Calculated properties

Compound, System, Method, Remark, Result
amorphous InGaZnO4 quenched at 270 K/ps, "Zn atom (bonded to 4 O at 1.94 to 2.02 Å), sample 6, generated by quenching, no defect introduced", DFT-r2SCAN, "such values missed their lab check; a learned potential made the glass; the sign means little, as η is near 1", quadrupole coupling C_Q of ⁶⁷Zn -18.3 MHz; field-gradient asymmetry η 0.92
amorphous ternary oxide containing indium and zinc in a mole ratio of 1 to 3, "Zn atom (bonded to 4 O; 3.56 Å from the defect) at an O vacancy (charge +2; the missing O was bonded to 1 In and 3 Zn; nearest metals Zn at 1.9 Å, In at 2.6 Å, Zn at 2.7 Å, Zn at 2.7 Å and Zn at 3.1 Å)", DFT-r2SCAN, such values missed their lab check; a learned potential made the glass, quadrupole coupling C_Q of ⁶⁷Zn 13.8 MHz; field-gradient asymmetry η 0.71
amorphous In-Ga-Zn oxide (In:Ga:Zn = 1:2:1), "Zn atom (bonded to 5 O; 3.20 Å from the defect) at an O vacancy holding one H (charge -1; as H on metal; the missing O was bonded to 1 In, 2 Ga and 1 Zn; nearest metals Ga at 1.6 Å, In at 1.8 Å, Ga at 2.1 Å, Zn at 2.6 Å and Zn at 3.6 Å)", DFT-r2SCAN, "such values missed their lab check; a learned potential made the glass; metals trap two of the electrons, and in HSE06 such forms are almost never as stable as charge +1", quadrupole coupling C_Q of ⁶⁷Zn -20.6 MHz; field-gradient asymmetry η 0.30
amorphous ternary oxide containing gallium and zinc in a mole ratio of 1 to 2, "Zn atom (with a share of the trapped electrons; neighbours O at 2.05, 2.14 and 2.14 Å; nearest metal Ga at 2.46 Å; 2.31 Å from the defect) at interstitial H (charge -1; as a hydroxyl; nearest metals Ga at 2.3 Å, Zn at 2.3 Å, Zn at 2.4 Å, Zn at 2.6 Å and Zn at 2.7 Å)", HSE06 on r2SCAN geometries, "such values missed their lab check; a learned potential made the glass; metals trap two of the electrons, and in HSE06 such forms are almost never as stable as charge +1; includes a lasting rearrangement of the glass", quadrupole coupling C_Q of ⁶⁷Zn -27.2 MHz; field-gradient asymmetry η 0.53
amorphous phase of In-Ga-Zn-O with 4:1:1 cation stoichiometry, "Zn atom (bonded to 4 O; 2.82 Å from the defect) at an O vacancy (charge +2; the missing O was bonded to 3 In and 1 Ga; nearest metals Ga at 2.1 Å, In at 2.5 Å, In at 2.5 Å, In at 2.6 Å and Zn at 2.8 Å)", LAK on r2SCAN geometries, such values missed their lab check; a learned potential made the glass, quadrupole coupling C_Q of ⁶⁷Zn 29.3 MHz
amorphous phase of In-Ga-Zn-O with 4:2:3 cation stoichiometry, "Zn atom (bonded to 4 O at 1.90 to 2.23 Å), sample 6, generated by quenching, no defect introduced", HSE06 on r2SCAN geometries, such values missed their lab check; a learned potential made the glass, quadrupole coupling C_Q of ⁶⁷Zn 31.5 MHz
amorphous In-Zn oxide (In:Zn = 1:2), "Zn atom (bonded to 4 O; 3.85 Å from the defect) at an O vacancy (charge 0; the missing O was bonded to 1 In and 3 Zn; nearest metals In at 1.3 Å, Zn at 1.7 Å, Zn at 2.4 Å, Zn at 2.6 Å and Zn at 3.5 Å)", DFT-r2SCAN, such values missed their lab check; a learned potential made the glass, quadrupole coupling C_Q of ⁶⁷Zn -21.1 MHz; field-gradient asymmetry η 0.73
amorphous ternary oxide containing gallium and zinc in a mole ratio of 1 to 1, "Zn atom (bonded to 3 O and 1 H; to 4 O without the defect; 1.73 Å from the defect) at an O vacancy holding one H (charge -1; as H on metal; the missing O was bonded to 1 Ga and 3 Zn; nearest metals Ga at 1.5 Å, Zn at 1.7 Å, Zn at 1.8 Å, Zn at 2.0 Å and Ga at 3.3 Å)", LAK on r2SCAN geometries, "such values missed their lab check; a learned potential made the glass; metals trap two of the electrons, and in HSE06 such forms are almost never as stable as charge +1", quadrupole coupling C_Q of ⁶⁷Zn -11.1 MHz
amorphous In-Ga-Zn oxide (In:Ga:Zn = 5:1:6), "Zn atom (bonded to 4 O; 2.41 Å from the defect) at an O vacancy holding one H (charge +1; as H on metal; the missing O was bonded to 2 In and 2 Zn; nearest metals Zn at 1.9 Å, In at 2.0 Å, In at 2.2 Å, Zn at 2.4 Å and Zn at 3.0 Å)", LAK on r2SCAN geometries, such values missed their lab check; a learned potential made the glass, quadrupole coupling C_Q of ⁶⁷Zn 45.4 MHz
amorphous phase of In-Ga-Zn-O with 1:3:6 cation stoichiometry, "Zn atom (bonded to 3 O; to 4 O without the defect; 2.38 Å from the defect) at an O vacancy holding one H (charge +1; as H on metal; the missing O was bonded to 1 Ga and 3 Zn; nearest metals Ga at 1.7 Å, Zn at 2.1 Å, Zn at 2.4 Å, Zn at 2.8 Å and Zn at 3.3 Å)", LAK on r2SCAN geometries, such values missed their lab check; a learned potential made the glass, quadrupole coupling C_Q of ⁶⁷Zn 57.1 MHz
amorphous phase of In-Ga-Zn-O with 1:1:2 cation stoichiometry, "Zn atom (bonded to 4 O at 1.88 to 2.07 Å), sample 3, generated by quenching, no defect introduced", r2SCAN with semicore states, such values missed their lab check; a learned potential made the glass, quadrupole coupling C_Q of ⁶⁷Zn -26.5 MHz
amorphous Ga-Zn oxide (Ga:Zn = 1:5), "Zn atom (bonded to 4 O; 3.43 Å from the defect) at interstitial H (charge -1; as H on metal; nearest metals Zn at 1.7 Å, Zn at 2.0 Å, Zn at 2.2 Å, Zn at 3.0 Å and Ga at 3.2 Å)", DFT-r2SCAN, such values missed their lab check; a learned potential made the glass; usually not the lowest form at this charge, quadrupole coupling C_Q of ⁶⁷Zn 20.0 MHz; field-gradient asymmetry η 0.39
amorphous phase of In-Ga-Zn-O with 2:1:3 cation stoichiometry, "Zn atom (neighbours O at 2.00, 2.01 and 2.08 Å; H at 1.58 Å; nearest metal Zn at 3.08 Å; 1.58 Å from the defect) at interstitial H (charge -1; as H on metal; nearest metals Zn at 1.6 Å, Zn at 1.9 Å, Zn at 2.8 Å, Zn at 3.0 Å and In at 3.1 Å)", HSE06 on r2SCAN geometries, "such values missed their lab check; a learned potential made the glass; the structure isn't a minimum in HSE06; usually not the lowest form at this charge; the sign means little, as η is near 1", quadrupole coupling C_Q of ⁶⁷Zn 16.8 MHz; field-gradient asymmetry η 0.96
amorphous phase of In-Ga-Zn-O with 2:1:2 cation stoichiometry, "Zn atom (bonded to 4 O at 1.93 to 2.10 Å), sample 2, generated by quenching, no defect introduced", DFT-r2SCAN, such values missed their lab check; a learned potential made the glass, quadrupole coupling C_Q of ⁶⁷Zn -16.8 MHz; field-gradient asymmetry η 0.72
amorphous phase of In-Ga-Zn-O with 5:1:3 cation stoichiometry, "Zn atom (bonded to 3 O; to 4 O without the defect; 3.40 Å from the defect) at interstitial H (charge -1; as a hydroxyl; nearest metals In at 2.5 Å, In at 2.6 Å, In at 2.6 Å, In at 2.7 Å and Zn at 3.4 Å)", HSE06 on r2SCAN geometries, "such values missed their lab check; a learned potential made the glass; it may ionize in a larger cell; metals trap two of the electrons, and in HSE06 such forms are almost never as stable as charge +1; includes a lasting rearrangement of the glass", quadrupole coupling C_Q of ⁶⁷Zn -16.1 MHz
amorphous ternary oxide containing indium and zinc in a mole ratio of 1 to 5, "Zn atom (bonded to 4 O; 3.28 Å from the defect) at an O vacancy holding two H (charge 0; as two H on metals; the missing O was bonded to 1 In and 3 Zn; nearest metals Zn at 2.0 Å, Zn at 2.1 Å, In at 2.4 Å, Zn at 2.6 Å and Zn at 2.6 Å)", LAK on r2SCAN geometries, such values missed their lab check; a learned potential made the glass, quadrupole coupling C_Q of ⁶⁷Zn -15.8 MHz